First-principles data

According to RPBE//r2SCAN+rVV10, the reaction Al(C2H5)* + F* + Zn(C2H5)2(g) → Al(C2H5)2* + ZnF(C2H5)(g) at a top Al atom (originally bonded to 2 O and 2 F) on amorphous Al₂O₃ (7.2 F nm⁻²) (cell area 1.11 nm²) (remark: not checked against measurements; a state may be metastable; one patch of a glass that a learned potential made; the surface is metastable, as it has a lower form) has a ΔE_uptake of the ligand of 1.03 eV.